Simulation summary

MnNbTaB4 [#44]
functional: r²SCAN
sizes of spin moments (with spin-orbit coupling, Mn): 2.63 μB
net spin moment (with spin-orbit coupling): 2.55 μB per formula unit

FeWP2 [#194]
functional: r²SCAN
sizes of spin moments (with spin-orbit coupling, Fe): 1.79 μB

Pt2Rh8Mn [#12]
functional: r²SCAN
sizes of spin moments (with spin-orbit coupling, Mn): 3.70 μB

Fe3CrW2 [#166]
functional: r²SCAN
sizes of spin moments (with spin-orbit coupling, Fe): 2.24 μB

NpTl2Br8 [#12]
functional: r²SCAN+rVV10
sizes of spin moments (with spin-orbit coupling, Np): 2.77 μB

MnCa2SbO6 [#2]
functional: r²SCAN+U
sizes of spin moments (with spin-orbit coupling, Mn): 3.35 μB
net spin moment (with spin-orbit coupling): 4.00 μB per formula unit

TiHgCl3 [#2]
functional: r²SCAN+U+rVV10
sizes of spin moments (with spin-orbit coupling, Ti): 0.81 μB

Mn4TaZr [#160]
functional: r²SCAN
sizes of spin moments (with spin-orbit coupling, Zr): 0.41 μB
sizes of spin moments (with spin-orbit coupling, Ta): 0.66 μB
net spin moment (with spin-orbit coupling): 4.64 μB per formula unit

CoTlLi2O4 [#121]
functional: r²SCAN+U
sizes of spin moments (with spin-orbit coupling, Co): 2.84 μB
sizes of spin moments (with spin-orbit coupling, O): 0.19 μB
net spin moment (with spin-orbit coupling): 4.00 μB per formula unit

Ba4U3O10 [C2]
functional: r²SCAN+U
sizes of spin moments (with spin-orbit coupling, U): 1.54 μB
net spin moment (with spin-orbit coupling): 5.70 μB per formula unit

Ag2MnSnBr6 [R-3]
functional: r²SCAN+U+rVV10
sizes of spin moments (with spin-orbit coupling, Mn): 4.56 μB

NpH2Br [#166]
functional: r²SCAN+rVV10
sizes of spin moments (with spin-orbit coupling, Np): 3.08 μB

FrMoS2O8 [#147]
functional: r²SCAN+U
sizes of spin moments (with spin-orbit coupling, Mo): 1.80 μB
net spin moment (with spin-orbit coupling): 3.00 μB per formula unit

CoTeI [#59]
functional: r²SCAN+rVV10
sizes of spin moments (with spin-orbit coupling, Co): 0.57 μB

BaCaSb [P4/nmm]
functional: r²SCAN+rVV10
sizes of spin moments (with spin-orbit coupling, Ba): 0.15 μB
sizes of spin moments (with spin-orbit coupling, Ca): 0.20 μB
net spin moment (with spin-orbit coupling): 0.97 μB per formula unit

PuAgK2Cl6 [#14]
functional: r²SCAN+U
sizes of spin moments (with spin-orbit coupling, Pu): 4.55 μB
net spin moment (with spin-orbit coupling): 4.85 μB per formula unit

SnScY [#139]
functional: r²SCAN
sizes of spin moments (with spin-orbit coupling, Y): 0.19 μB
sizes of spin moments (with spin-orbit coupling, Sc): 0.33 μB
net spin moment (with spin-orbit coupling): 0.89 μB per formula unit

TiUBa2Te7 [#62]
functional: r²SCAN+rVV10
sizes of spin moments (with spin-orbit coupling, U): 2.12 μB
sizes of spin moments (with spin-orbit coupling, Ti): 0.19 μB
net spin moment (with spin-orbit coupling): 1.91 μB per formula unit

HgLaRb2F8 [#2]
functional: r²SCAN
sizes of spin moments (with spin-orbit coupling, Hg): 0.32 μB
net spin moment (with spin-orbit coupling): 0.97 μB per formula unit

VPa2O6 [#58]
functional: r²SCAN
sizes of spin moments (with spin-orbit coupling, Pa): 0.14 μB
sizes of spin moments (with spin-orbit coupling, V): 1.95 μB
net spin moment (with spin-orbit coupling): 2.97 μB per formula unit

YbNaSiO4 [#62]
functional: r²SCAN
sizes of spin moments (with spin-orbit coupling, Yb): 0.87 μB
net spin moment (with spin-orbit coupling): 0.92 μB per formula unit

AuV2Ta2C3 [#194]
functional: r²SCAN
sizes of spin moments (with spin-orbit coupling, V): 0.52 μB

ScUPo3 [#63]
functional: r²SCAN+rVV10
sizes of spin moments (with spin-orbit coupling, U): 2.70 μB
net spin moment (with spin-orbit coupling): 2.91 μB per formula unit

VPd15Sn4 [P4/mmm]
functional: r²SCAN
sizes of spin moments (with spin-orbit coupling, V): 1.67 μB